DFT results

1. 1L MoS2, chlorine-for-sulfur substitution, 2.9 atoms/nm², cell area 1.40 nm²: r²SCAN+rVV10 (remark: from a provisional projection) mean ICOHP of the intact back bonds to S before the modification (surface Mo bonded to 1 Cl of the added atoms) -3.46 eV, mean ICOHP of the intact back bonds to S after the modification (surface Mo bonded to 1 Cl of the added atoms) -3.43 eV